Calculated properties

compound & case & theory & result \\
\hline
gas-phase protolysis NiCp2 + CH3C(O)OH → Ni(CH3C(O)O)Cp + CpH & - & ωB97X-D3(BJ) & reacting Ni-C bond length in reactant 1 2.19 Å; MBO(Ni–C) for the reacting bond in the first reactant 1.87; net charge on the Ni atom in reactant 1 by Hirshfeld partitioning 0.23 e; R_H–O (reacting bond in reactant 2) 0.97 Å; H–O Mayer bond order in the second reactant (reacting bond) 0.95 \\
product complex of the gas-phase protolysis NiCp2 + HBr → NiCpBr + CpH & multiplicity = 3 & ωB97X-D3(BJ) & Ni–C distance (bond broken in the reaction) 2.48 Å; MBO of the Ni–C bond that breaks in the reaction 0.42; H–Br distance (bond broken in the reaction) 5.10 Å; MBO of the H–Br bond that breaks in the reaction 0.00; d(Ni–Br) for the bond formed by the reaction 2.32 Å; Mayer bond order of the Ni–Br bond formed in the reaction 0.88 \\